We ran rev-vdW-DF2 on a neutral Ga-on-Li antisite in LiRh4GaO8 [F-43m] (56-atom cell, from the pure elements) (remark: doubtful: it includes the strain energy of another functional's geometry) and found that its formation energy is 2.60 eV.
When the (10-11) surface of Sr6Pt2Au [P-31m, No. 162] (9.5 Å film) is calculated with SOGGA (remark: doubtful: it includes the strain energy of another functional's geometry), the surface energy is 0.55 J/m2.
We ran optB88-vdW on BaSr3PBr5 [Imm2, No. 44] (remark: doubtful: it includes the strain energy of another functional's geometry) and found that its energy of mixing from Sr4PBr5 and Ba4PBr5 in the C2/m structure is -16.38 meV/atom.
When the (11-20) surface of Sr2CoCuP2 [P-6m2] (3.9 Å film) is calculated with GGA-PBEsol, the magnetic moment is 0.22 μB/atom.
When wurtz-stannite Ag2HgGeS4 is calculated with MACE-MPA-0 (machine-learned potential), the formation energy is -0.23 eV/atom.
When a neutral C interstitial (C_{i}) in CaMg8Y3 [P3m1, No. 156] (36-atom cell, from the pure elements) is calculated with HSE06 hybrid DFT (remark: doubtful: it includes the strain energy of another functional's geometry), the formation energy is 0.75 eV.
We ran GGA-PBEsol on Zr3N2 [R-3c, No. 167] and found that its volume is 14.1 Å³/atom.
We ran BEEF-vdW on IrZnIn2 [P63/mmc, No. 194] and found that its density of states within about 0.2 eV of the Fermi level is 0.227 states/eV per atom.
We ran HSE06 hybrid DFT on Pd substituting for Nb in NbS [P-3m1] (1 in 18) (remark: doubtful: it includes the strain energy of another functional's geometry) and found that its substitution energy is 0.91 eV.
We ran GGA-PBEsol on Ba2Bi2O2Te3 [C2/m, No. 12] and found that its lowest optical phonon at the zone centre (negative if imaginary) is 48.14 cm⁻¹.
When ZrPtGe [Pnma, No. 62] is calculated with HSE06 hybrid DFT, the density of states within about 0.4 eV of the Fermi level is 0.144 states/eV per atom.
We ran HSE06 hybrid DFT on a sheet of PbBi2S4 [R-3m] (1 layer) and found that its electron affinity is 5.13 eV.